We ran PET-MAD-S 1.6 (machine-learned potential) on In7P6As [R3m] and found that its second-order elastic constant C44 is 24.93 GPa, its Poisson's ratio (Hill) is 0.303, its empirical Vickers hardness estimate is 4.334 GPa, its longitudinal acoustic velocity (polycrystalline average) is 4.584 km/s, its polycrystalline transverse sound velocity is 2.435 km/s and its Debye temperature ΘD from the average sound velocity is 273.2 K.